At the DFT-r2SCAN level, Cs2TeOF4 (space group Cmcm) shows a shear modulus G of 9.8 GPa, a Young's modulus of 25.6 GPa, a ν of 0.30, a ρ of 4.60 g cm⁻³, an incompressibility K of 19.6 GPa and a universal elastic anisotropy index of 1.4.

According to DFT-r2SCAN, CaMgZn (space group #189) has an electron occupation of the 3d subshell per zinc atom of 10 and a DOS-weighted average of E − EF over occupied Zn 3d states of -7.30 eV.

According to r²SCAN+rVV10, KZnNpS3 (space group #63) has a zz component of the K electric-field-gradient tensor in its principal axis system of -0.22 ×10²¹ V/m², a (Vxx − Vyy)/Vzz at the K site of 0.75, an absolute value of eQV_zz/h at the potassium nucleus of 0.323 MHz, a highest K NQR frequency of 0.176 MHz, a zz component of the Zn electric-field-gradient tensor in its principal axis system of -4.88 ×10²¹ V/m² and a (Vxx − Vyy)/Vzz at the Zn site of 0.25.

At the r²SCAN+rVV10 level, AcBr2F (space group #160) shows a formation energy relative to the convex hull of 14 meV atom⁻¹, a cohesive energy of 5.05 eV atom⁻¹, a ρ of 5.86 g cm⁻³ and a formation energy with SOC of -3.123 eV atom⁻¹.